Simulation summary

Task: estimate the transition-state theory on r2SCAN+rVV10 result for the reaction HfI4 → HfI4* (between the inhibitors) at a full inhibitor layer of (dimethylamino)trimethylsilane (bound by SiMe3(NMe2) + H* → SiC3H9* + C2H7N; 2.5 per nm²), less one molecule per cell, on a-HfO2 with an OH site density of 6.7 sites/nm² (1.19 nm² surface unit cell, gas-phase pressure of 10 Pa) (remark: not checked against measurements; a higher saddle may lie on the way; a lower path may exist; from a constrained structure, not a true saddle; one patch of a glass that a learned potential made; the top may be a constrained point on the way into the layer; with estimated vibrations).
Answer: log10 of the pre-exponential factor for the reaction from the adsorbed state in s⁻¹ at 250 °C 13.5 and decadic logarithm of the rate coefficient in s⁻¹ for reaction out of the adsorbed state at 250 °C 4.9